DFT-PBEsol run on V, (111) film, about 8 Å thick finished: DOS near E_F (about ±0.2 eV) = 1.492 states/eV per atom
SCAN+rVV10 run on CaCu4Zn2, (101)-cut slab, ~8 Å thick, indexed on the ordered crystal's axes, outermost Cu replaced by Au (remark: doubtful) finished: DOS near E_F (about ±0.2 eV) = 0.313 states/eV per atom
r2SCAN+SOC run on ScAgZn2(110) surface in #216, thickness t = 9.0 Å finished: DOS near E_F (about ±0.2 eV) = 0.464 states/eV per atom
PBEsol+SOC run on NpAl4 in #74 (remark: not the ground state) finished: DOS near E_F (about ±0.2 eV) = 1.356 states/eV per atom, largest on-site spin moment = 3.112 μB, maximum absolute local orbital moment = 3.027 μB